First-principles data

Formula & Symmetry & System & Functional & Result \\
\hline
Zn$_{3}$ScGaO$_{6}$ & R3m, #160 & calculated at 300 K & r2SCAN & frequency below which heat is carried in 100 nm grains (50%) 107 cm-1; frequency below which heat is carried in 100 nm grains (90%) 241 cm-1 \\
CsIn3 & I-4m2 & - & r2SCAN & largest shear thickness coupling k2 0.5 %; largest clamped film e31f 0.20 C/m²; largest harvesting figure 0.12 GPa \\